DFT results

Q: What does r2SCAN give for Au2PtIn in P4/mmm?
A: The occupation n_5p per In atom is 2.2 and the normalized first moment of the occupied In 5p projected density of states about EF is -4.79 eV.

Task: estimate the r2SCAN result for Sc4In3Al in P4/mmm.
Answer: occupation n_3p per Al atom 2.5 and normalized first moment of the occupied Al 3p projected density of states about EF -2.43 eV

Q: What does r2SCAN give for Au8Zn2Sb in C2/m?
A: The occupation n_5p per Sb atom is 3.5 and the normalized first moment of the occupied Sb 5p projected density of states about EF is -3.99 eV.

Q: What does r2SCAN give for LaNiRhGa2 in P4/nmm?
A: The occupation n_4d per Rh atom is 8.4, the normalized first moment of the occupied Rh 4d projected density of states about EF is -2.46 eV, the occupation n_4s per Ga atom is 1.2, the normalized first moment of the occupied Ga 4s projected density of states about EF is -6.80 eV, the occupation n_4p per Ga atom is 2.1 and the normalized first moment of the occupied Ga 4p projected density of states about EF is -2.86 eV.

Q: What does r2SCAN give for AuIn3Ga3Ge2 in P-62m?
A: The occupation n_5d per Au atom is 9.5, the normalized first moment of the occupied Au 5d projected density of states about EF is -5.52 eV, the occupation n_5s per In atom is 1.3, the normalized first moment of the occupied In 5s projected density of states about EF is -4.37 eV, the occupation n_5p per In atom is 1.5 and the normalized first moment of the occupied In 5p projected density of states about EF is -4.51 eV.

Q: What does r2SCAN give for Mg2Ag3Al in Cmmm?
A: The occupation n_4d per Ag atom is 9.8, the normalized first moment of the occupied Ag 4d projected density of states about EF is -5.73 eV, the occupation n_3p per Al atom is 3.0 and the normalized first moment of the occupied Al 3p projected density of states about EF is -3.55 eV.

Q: What does r²SCAN+rVV10 give for C10H12N8O4 in C2/c?
A: The occupation n_2p per C atom is 2.3, the carbon 2p band centre (filled states only, valence band top at zero) is -5.82 eV, the occupation n_1s per H atom is 0.5, the hydrogen 1s band centre (filled states only, valence band top at zero) is -7.95 eV, the occupation n_2p per O atom is 4.7 and the oxygen 2p band centre (filled states only, valence band top at zero) is -3.36 eV.

Task: estimate the r²SCAN+rVV10 result for BiCrSe2 in P21/m.
Answer: occupation n_4p per Se atom 4.6 and normalized first moment of the occupied Se 4p projected density of states about EF -3.26 eV